Simulation summary

Task: estimate the r2SCAN result for a (011)-oriented AsCdPSi surface (I212121).
Answer: surface energy γ 0.77 J/m2

Q: What does r2SCAN+rVV10 give for a (211)-oriented Mo8O10Zn surface (I41md)?
A: The surface energy γ is 2.24 J/m2.

Q: What does r2SCAN give for a (201)-oriented C7GaSi4V20 surface (Cmm2)?
A: The surface energy γ is 2.68 J/m2.

Q: What does r2SCAN give for a (100)-oriented As7Ca8F8GeMg8O32 surface (C2)?
A: The surface energy γ is 1.00 J/m2.